Calculated properties

formula; symmetry; system; functional; remark; result
Cu2ZnIn2S5; Cm; -; r2SCAN with spin–orbit coupling; The undoped crystal's own electrons and holes change the coefficient by 10 μV/K or more up to 10¹⁹ per cm³ at 600 K and up to 10²⁰ at 900 K, and the second set's often at heavier doping and lower temperature too. Those values, of which some even have their sign reversed, hang on the gap, and on giving electrons and holes the same relaxation time. r2SCAN usually makes a gap too narrow. HSE06 gives these bands a gap of 1.17 eV; "S (undoped, 300 K) -342 μV/K; S (undoped, 600 K) -184 μV/K; S (undoped, 900 K) -141 μV/K"
CaRh3B2; P6/mmm; 300 K; r2SCAN; -; "median vg of heat-carrying phonons along the κ_max direction 2.9 km/s; median phonon lifetime (heat-carrying modes, κ_max direction) 11 ps"